First-principles data

We ran r2SCAN meta-GGA on WMoSe6 (P4mm) (remark: doubtful: it includes the strain energy of another functional's geometry) and found that its formation energy is 0.09 eV/atom.
We ran SCAN on WMoN2 (P3m1) (remark: doubtful: it includes the strain energy of another functional's geometry) and found that its formation energy is -0.33 eV/atom.